Calculated properties

- low-density non-crystalline InGaZnO4 (mass density 4.75 g/cm³), O atom (bonded to 2 In and 1 Ga; 2.93 Å from the defect) at interstitial H (charge -1; as H on metal; nearest metals Zn at 1.7 Å, In at 1.9 Å, In at 3.4 Å, Zn at 3.5 Å and Ga at 3.5 Å): r2SCAN (remark: such values missed their lab check; a learned potential made the glass; usually not the lowest form at this charge; includes a lasting rearrangement of the glass) nuclear quadrupole coupling constant C_Q of ¹⁷O 5.41 MHz, EFG asymmetry parameter η 0.25